Simulation summary

In₂GaAlSbAs₃ in P1; LDA (remark: doubtful: it includes the strain energy of another functional's geometry); formation energy per atom -0.23 eV atom⁻¹
ReSSe in P3̄m1; SCAN (remark: doubtful: it includes the strain energy of another functional's geometry); formation energy per atom -0.09 eV atom⁻¹
rubidium cesium platinum fluoride (RbCsPtF₆) in P312; SOGGA; formation energy per atom -2.07 eV atom⁻¹
KRbNa₂ZrS₃Se in Cm; vdW-DF3-opt1; formation energy per atom -1.38 eV atom⁻¹
Cd-Au-Al compound CdAu₂Al in P4/mmm; optB86b-vdW (remark: doubtful: it includes the strain energy of another functional's geometry); formation energy per atom -0.20 eV atom⁻¹
InGa4N5 in I-4m2; SevenNet-l3i5 (machine-learned potential); formation energy per atom -0.37 eV atom⁻¹
Rb2ScGaBr6 in R-3; PET-OMAD-S (machine-learned potential); formation energy per atom -1.63 eV atom⁻¹
Heusler HfPd2Sn in Fm-3m; r²SCAN+D3(BJ)+SOC; formation energy per atom -0.73 eV atom⁻¹